Simulation summary

| formula | space group | case | method | remark | E_surf [J/m2] |
|---|---|---|---|---|---|
| tetragonal palladium sulfide(111) surface | - | - | DFT-r2SCAN | may be polar | 0.97 |
| VRu₂Ir(010) surface | Cmcm, No. 63 | - | DFT-r2SCAN | - | 2.82 |
| SrNd₂Os₃Si₉(311) surface | Fmm2, No. 42 | - | DFT-r2SCAN | - | 1.45 |
| Er₆Cu₆BeSi₅(10-11) surface | P31m, No. 157 | - | DFT-r2SCAN | - | 1.64 |
| Y₅Ir₄Ge₁₀(111) surface | P4/mbm, No. 127 | - | DFT-r2SCAN | - | 1.46 |
| CaMg₄Bi₂Te₂(0001) surface | P-3m1, No. 164 | - | r²SCAN+rVV10 | - | 0.11 |
| Zr₃MoN₆(332) surface | Ia-3, No. 206 | - | DFT-r2SCAN | - | 1.15 |
| BeSi₃As₂(100) surface | P-4m2, No. 115 | - | DFT-r2SCAN | may be polar | 1.30 |
| BaHf4N6 | Cmmm | (011) surface | DFT-r2SCAN | - | 1.28 |
| Ag2CrGe8Te11 | P1 | (100) surface | DFT-r2SCAN | - | 0.26 |
| NaBe₂BO₄(103) surface | I-42m, No. 121 | - | DFT-r2SCAN | - | 0.21 |
| Ba₂SrO₃(001) surface | Immm, No. 71 | - | DFT-r2SCAN | - | 0.46 |
| Tm₃Bi₁₃O₂₄(101) surface | P1, No. 1 | - | DFT-r2SCAN | - | 0.51 |
| Zr₆C₂N(001) surface | C2/m, No. 12 | - | DFT-r2SCAN | - | 1.66 |
| CrB-type tantalum monoboride(010) surface | - | - | DFT-r2SCAN | - | 3.39 |
| Ru₃Zn₂Al₂(001) surface | I4/mmm, No. 139 | - | DFT-r2SCAN | - | 0.88 |